Simulation summary

formula & system & functional & remark & result \\
\hline
amorphous ternary oxide containing indium and gallium in a mole ratio of 1 to 5 & O atom (bonded to 3 Ga; 3.51 Å from the defect) at an O vacancy (charge +2; the missing O was bonded to 3 Ga; nearest metals Ga at 1.7 Å, Ga at 2.1 Å, Ga at 2.2 Å, Ga at 2.5 Å and Ga at 3.3 Å) & HSE06 on r2SCAN geometries & such values missed their lab check; a learned potential made the glass & NQCC C_Q for ¹⁷O 4.98 MHz \\
a-In–Ga–Zn–O with cation ratio In:Ga:Zn = 3:1:1 & O atom (bonded to 1 In and 2 Ga; 3.94 Å from the defect) at interstitial H (charge +1; as a hydroxyl; nearest metals Zn at 2.2 Å, In at 2.4 Å, In at 2.6 Å, Ga at 2.6 Å and In at 2.9 Å) & LAK on r2SCAN geometries & such values missed their lab check; a learned potential made the glass & NQCC C_Q for ¹⁷O 5.42 MHz \\
a-In–Ga–Zn–O with cation ratio In:Ga:Zn = 1:4:1 & O atom (of a hydroxyl; neighbours Ga at 1.89 Å (which has 3 O), In at 2.22 Å (6 O); H at 0.983 Å; 0.98 Å from the defect) at an O vacancy holding two H (charge +2; as one H on metal and a hydroxyl; the missing O was bonded to 3 Ga; nearest metals Ga at 1.5 Å, Zn at 2.9 Å, Ga at 3.0 Å, Ga at 3.0 Å and Ga at 3.0 Å) & LAK on r2SCAN geometries & such values missed their lab check; a learned potential made the glass; includes a lasting rearrangement of the glass; the sign means little, as η is near 1 & NQCC C_Q for ¹⁷O -4.67 MHz; quadrupolar asymmetry 0.96 \\
amorphous In-Ga-Zn oxide (In:Ga:Zn = 2:1:2) & O atom (neighbours Zn at 1.95 Å (which has 5 O), Ga at 1.95 Å (5 O), In at 2.06 Å (6 O); 2.4 Å from the defect) at interstitial H (charge -1; as H on metal; nearest metals Ga at 1.7 Å, In at 1.8 Å, Zn at 3.0 Å, In at 3.0 Å and Zn at 3.1 Å) & HSE06 on r2SCAN geometries & such values missed their lab check; a learned potential made the glass; usually not the lowest form at this charge; includes a lasting rearrangement of the glass & NQCC C_Q for ¹⁷O 5.30 MHz; quadrupolar asymmetry 0.45 \\
a-In–Ga–Zn–O with cation ratio In:Ga:Zn = 5:1:3 & O atom (bonded to 2 In and 2 Zn; 2.55 Å from the defect) (the lower in coupling of 2 such) at an O vacancy with one H 3.0 Å away (charge -1; as H on metal; the missing O was bonded to 1 Ga and 2 Zn; the metals nearest to the vacant site are Ga at 1.6 Å, Zn at 1.7 Å, Zn at 2.0 Å, Zn at 3.0 Å and Zn at 3.2 Å) & LAK on r2SCAN geometries & such values missed their lab check; a learned potential made the glass; it may ionize in a larger cell; metals trap two of the electrons, and in HSE06 such forms are almost never as stable as charge +1 & NQCC C_Q for ¹⁷O 1.12 MHz \\
amorphous In-Ga-Zn oxide (In:Ga:Zn = 2:1:3) & O atom (bonded to 1 In, 1 Ga and 1 Zn; 3.08 Å from the defect) at an O vacancy (charge 0; the missing O was bonded to 1 In, 1 Ga and 1 Zn; nearest metals Ga at 1.7 Å, Zn at 1.7 Å, In at 2.2 Å, In at 3.0 Å and Zn at 3.3 Å) & HSE06 on r2SCAN geometries & such values missed their lab check; a learned potential made the glass; the sign means little, as η is near 1 & NQCC C_Q for ¹⁷O 5.65 MHz \\
amorphous In-Zn oxide (In:Zn = 5:1) & O atom (bonded to 4 In; 3.95 Å from the defect) at interstitial H (charge -1; as a hydroxyl; nearest metals In at 2.6 Å, In at 2.6 Å, In at 2.7 Å, Zn at 2.9 Å and In at 2.9 Å) & HSE06 on r2SCAN geometries & such values missed their lab check; a learned potential made the glass; it may ionize in a larger cell; metals trap two of the electrons, and in HSE06 such forms are almost never as stable as charge +1; includes a lasting rearrangement of the glass & NQCC C_Q for ¹⁷O 1.07 MHz \\
amorphous ternary oxide containing indium and gallium in a mole ratio of 2 to 1 & O atom (bonded to 3 In and 1 Ga; to 2 In and 1 Ga without the defect; 2.91 Å from the defect) at an O vacancy holding one H (charge +1; as H on metal; the missing O was bonded to 1 In and 2 Ga; nearest metals In at 1.6 Å, Ga at 1.9 Å, Ga at 3.2 Å, In at 3.2 Å and Ga at 3.3 Å) & LAK on r2SCAN geometries & such values missed their lab check; a learned potential made the glass; includes a lasting rearrangement of the glass & NQCC C_Q for ¹⁷O 2.19 MHz \\
a-In–Ga–Zn–O with cation ratio In:Ga:Zn = 2:3:1 & O atom (of a hydroxyl; neighbours Ga at 1.87 Å (which has 4 O), In at 2.26 Å (5 O), In at 2.45 Å (5 O); H at 1.032 Å; 1.03 Å from the defect) at interstitial H (charge -1; as a hydroxyl; nearest metals Ga at 2.3 Å, Ga at 2.4 Å, In at 2.7 Å, In at 2.8 Å and In at 3.0 Å) & DFT-r2SCAN & such values missed their lab check; a learned potential made the glass; metals trap two of the electrons, and in HSE06 such forms are almost never as stable as charge +1; includes a lasting rearrangement of the glass & NQCC C_Q for ¹⁷O 3.80 MHz; quadrupolar asymmetry 0.62 \\
amorphous In-Zn oxide (In:Zn = 2:1) & O atom (bonded to 4 Zn; 3.10 Å from the defect) at two interstitial H from a split H2 (charge 0; as one H on metal and a hydroxyl; the metals nearest to either H are Zn at 1.6 Å, Zn at 1.7 Å, In at 2.6 Å, Zn at 2.6 Å and In at 2.6 Å) & DFT-r2SCAN & such values missed their lab check; a learned potential made the glass & NQCC C_Q for ¹⁷O 2.54 MHz; quadrupolar asymmetry 0.53 \\
amorphous ternary oxide containing gallium and zinc in a mole ratio of 1 to 2 & O atom (bonded to 1 Ga and 2 Zn at 1.83 to 2.00 Å), defect-free, melt-quenched sample 6 & HSE06 on r2SCAN geometries & such values missed their lab check; a learned potential made the glass & NQCC C_Q for ¹⁷O 5.05 MHz \\
amorphous Ga-Zn oxide (Ga:Zn = 1:1) & O atom (bonded to 3 Ga at 1.87 to 1.92 Å), defect-free, quenched sample 3 & HSE06 on r2SCAN geometries & such values missed their lab check; a learned potential made the glass & NQCC C_Q for ¹⁷O 6.12 MHz \\